Simulation summary

We ran harmonic transition-state theory on optB88-vdW//rev-vdW-DF2 on the reaction Al(CH3)I* → Al(CH3)* + I* on Al-terminated γ-TiAl(110) (remark: the same calculation in rev-vdW-DF2 missed its lab check on barriers) and found that its log10 of the rate constant of the forward reaction in s⁻¹ at 200 °C is 12.2, its log10 of the rate constant of the forward reaction in s⁻¹ at 300 °C is 12.2, its log10 of the rate constant of the forward reaction in s⁻¹ at 400 °C is 12.2 and its base-10 logarithm of the per-site reverse rate constant in s⁻¹ at 300 °C and unit coverages is 11.6.

When Si–C bond cleavage in the SiC or SiCO cluster model Si(OH)3-CH2SiH3 by H3PO4 in aqueous solution (3 further explicit waters, etchant at 1 mol/L, dissociative path) is calculated with ωB97M-V/SMD//B3LYP-D4 (remark: this method missed its lab check), the ΔG_RC relative to isolated reactants (T = 25 °C) is 24.7 kJ mol⁻¹, the free energy ΔG of the first reaction intermediate (scissile bond intact) relative to the separate reactants at 25 °C is 147.5 kJ mol⁻¹, the free energy of INT2 (bond broken, no replacement group bound) with respect to the isolated reactants at 25 °C is 127.2 kJ mol⁻¹, the Gibbs energy of the third intermediate relative to the separated reactants (with the bond broken and nothing in its place, 25 °C) is 125.8 kJ/mol, the ΔG(TS4) vs. separated reactants (Si-O formation, 25 °C) is 131.5 kJ mol⁻¹ and the relative Gibbs energy of the post-reaction complex (25 °C, separated reactants as zero) is -60.9 kJ mol⁻¹.

We ran ωB97M-V/SMD//B3LYP-D4 with no outer waters on the formation of [Ge(H3SiO4)(OH)3] and H2O from [Ge(OH)4] and H4SiO4 in aqueous solution (ligand, in any protonation state: silicate) (remark: not checked against measurements, and ωB97M-V/SMD's mean absolute error on binding constants is 8.1 log units) and found that its log K at 25 °C is -0.6 and its standard Gibbs free energy of reaction at 25 °C is 3.6 kJ mol⁻¹.

We ran ωB97X-D3(BJ) on the transition state of the gas-phase reaction MoOF4 + C6H5OH → MoO(OC6H5)F3 + HF (singlet path; second reactant: a molecular model of a phenolic hydroxyl; surface modeled: an oxidised carbon mask, or a resist) and found that its incipient H–F bond distance is 1.18 angstrom and its Mayer bond order between the bond-forming H and F atoms is 0.45.